DFT results

TiMnTe4 (P-3m1) | LDA (VWN) | calculated band gap: 0.00 eV